Simulation summary

PET-MAD-S 1.6+D3(BJ) (machine-learned potential) gives Be2PN3 in Cmc21 (remark: without LO-TO splitting) a highest zone-center phonon frequency of 1040 cm-1.
HSE06 gives Al3Ga2InAs6 in P3m1 (remark: without LO-TO splitting) a highest zone-center phonon frequency of 384 cm-1.